[r2SCAN+rVV10] monoclinic boron monosulfide (No. 12), temperature: 300: share of the heat-carrying phonons' scattering that is by four-phonon collisions at 300 K by the Boltzmann equation in r2SCAN = 1.7 %, free path beyond which half of the heat is carried at 300 K by the Boltzmann equation in r2SCAN = 221.6 nm
[DFT-r2SCAN] tetragonal palladium(II) selenide (No. 84), temperature: 300, grain: 50: share of the heat-carrying phonons' scattering that is by four-phonon collisions at 300 K by the Boltzmann equation in r2SCAN = 12.4 %, free path beyond which half of the heat is carried at 300 K by the Boltzmann equation in r2SCAN = 103.6 nm, share of the lattice thermal conductivity in r2SCAN at 300 K that is left in grains of 50 nm = 39 %
[DFT-r2SCAN] AlCrP2O2N4 (Cm), temperature: 300, grain: 20: share of the heat-carrying phonons' scattering that is by four-phonon collisions at 300 K by the Boltzmann equation in r2SCAN = 2.1 %, free path beyond which half of the heat is carried at 300 K by the Boltzmann equation in r2SCAN = 150.6 nm
[DFT-r2SCAN] orthorhombic Fe2Ga3N5 (No. 44), temperature: 300: share of the heat-carrying phonons' scattering that is by four-phonon collisions at 300 K by the Boltzmann equation in r2SCAN = 5.2 %, free path beyond which half of the heat is carried at 300 K by the Boltzmann equation in r2SCAN = 245.0 nm
[DFT-r2SCAN] rhombohedral GeNiO3 (No. 148), temperature: 300: share of the heat-carrying phonons' scattering that is by four-phonon collisions at 300 K by the Boltzmann equation in r2SCAN = 3.0 %, free path beyond which half of the heat is carried at 300 K by the Boltzmann equation in r2SCAN = 73.0 nm, rise in the lattice thermal conductivity in r2SCAN at 300 K with one isotope of each element = 2.4 %
[DFT-r2SCAN] GdYH2O2 (P-4m2), temperature: 300: share of the heat-carrying phonons' scattering that is by four-phonon collisions at 300 K by the Boltzmann equation in r2SCAN = 3.8 %, free path beyond which half of the heat is carried at 300 K by the Boltzmann equation in r2SCAN = 184.1 nm
[DFT-r2SCAN] cubic gadolinia (No. 206), temperature: 300: share of the heat-carrying phonons' scattering that is by four-phonon collisions at 300 K by the Boltzmann equation in r2SCAN = 2.5 %
[DFT-r2SCAN] orthorhombic Al2O4RbTl (No. 61), temperature: 300: share of the heat-carrying phonons' scattering that is by four-phonon collisions at 300 K by the Boltzmann equation in r2SCAN = 12.9 %, free path beyond which half of the heat is carried at 300 K by the Boltzmann equation in r2SCAN = 1.5 nm